Calculated properties

Task: estimate the r2SCAN+rVV10 result for Ba4FeCoO6 in C2/m.
Answer: ΔH$_{f}$ -2.40 eV per atom

Task: estimate the DFT (PBEsol) result for Cs$_{4}$BeBi$_{2}$ in R$\bar{3}$m.
Answer: ΔH$_{f}$ -0.30 eV per atom

Q: What does r2SCAN+rVV10 give for Pd$_{2}$CuAl in P4/mmm?
A: The ΔH$_{f}$ is -0.62 eV per atom.

Task: estimate the MACE-MPA-0 (machine-learned potential) result for MoAgNi$_{2}$ in Pmm2.
Answer: ΔH$_{f}$ 0.24 eV per atom

Task: estimate the LAK result for zircon-type ScVO$_{4}$ in I4$_{1}$/amd (remark: doubtful: it includes the strain energy of another functional's geometry).
Answer: ΔH$_{f}$ -3.20 eV per atom

Task: estimate the SOGGA11 result for MgNi in P4/mmm.
Answer: ΔH$_{f}$ -0.17 eV per atom

Q: What does DFT (PBEsol) give for Co$_{3}$Ga$_{2}$Al in P4/mmm?
A: The ΔH$_{f}$ is -0.43 eV per atom.

Task: estimate the DFT (r2SCAN) result for Co$_{4}$Ni$_{4}$As$_{3}$P in I4mm.
Answer: ΔH$_{f}$ -0.23 eV per atom

Q: What does MACE-MPA-0 (machine-learned potential) give for TiIrAl in P-62m?
A: The ΔH$_{f}$ is -0.87 eV per atom.

Q: What does RPA@r2SCAN give for Li$_{2}$GaO$_{2}$F in P$\bar{3}$m1?
A: The ΔH$_{f}$ is -2.54 eV per atom.

Q: What does DFT (r2SCAN) give for PtTiCu$_{2}$ in Cmmm?
A: The ΔH$_{f}$ is -0.22 eV per atom.

Q: What does GAM give for Y$_{2}$LiSn in P4/mmm (remark: doubtful: it relaxed to a cell whose proportions differ from the given one's by over 8%)?
A: The ΔH$_{f}$ is -0.29 eV per atom.

Task: estimate the GAM result for ZrMo$_{2}$N$_{3}$ in P$\bar{6}$m2.
Answer: ΔH$_{f}$ 0.02 eV per atom

Q: What does r2SCAN+SOC give for Mg$_{2}$ScPd in F$\bar{4}$3m?
A: The ΔH$_{f}$ is -0.41 eV per atom.

Task: estimate the DFT (r2SCAN) result for HfMo$_{2}$N in Cmmm.
Answer: ΔH$_{f}$ -0.49 eV per atom

Task: estimate the r2SCAN+rVV10 result for NiAu$_{2}$AgIn in P3m1.
Answer: ΔH$_{f}$ 0.02 eV per atom